Simulation summary

HISS gives RhV₂ (C2/m) a calculated electronic band gap of 0.0 eV. PBEsol+DMFT gives Cu₂Co (Cmcm) a calculated electronic band gap of 0.0 eV.